Computed values

Within DD-PBE0, O vacancy in a-In2O3 (sample size 21 (sites that can act as electron traps), Fermi level at EC) (remark: a learned potential made the glass; not checked against measurements) is found to have a share of sites whose stable charge is +2 of 76 % and a share of sites whose stable charge is 0 of 24 %.

an O vacancy holding two H in amorphous In-Ga-Zn oxide (In:Ga:Zn = 3:2:1) (sample size 8 (sites that can act as electron traps), Fermi level at EC) was studied in DFT-HSE06 (remark: a learned potential made the glass; not checked against measurements), where its share of sites whose stable charge is +2 equals 100 %.